Computed values

We ran optB88-vdW on a neutral Vac_Te center (next to 1 Ag and 3 Ga) in rhombohedral AgGaTe2 [R3m] (28-atom supercell) and found that its density of states within about 0.4 eV of the Fermi energy is 0.462 states/eV per atom. When Sb substituting for Sn in Ni3Sn [P63/mmc] (1 in 6) is calculated with r²SCAN, the density of states within about 0.4 eV of the Fermi energy is 0.780 states/eV per atom.